Computed values

According to MACE-MPA-0 (machine-learned potential), tetragonal cadmium zirconium tin oxide (Cd2ZrSnO6) in P4/mmm has a volume of 14 Å³ per atom. According to PBE, hexagonal sodium copper aluminum oxide (NaCuAl2O4) in P-6m2 has an energy of formation of -2.1 eV per atom. According to HSE06@PBE, kyanite (Al2SiO5) in P-1 (-1.5% uniaxial strain along [001]) has a calculated band gap of 7.8 eV. Measurements on unstrained Al2SiO5 (kyanite, P-1) find a band gap of 9.4 eV (300 K, normal-incidence specular reflectance). At the PBEsol level, hexagonal silicon carbide in P63mc ((0001) biaxial strain, ε = +0.5%) shows a calculated smallest direct gap of 2.966 eV. As measured, unstrained SiC (3C, F-43m) has a smallest direct gap of 6.0 eV (298 K).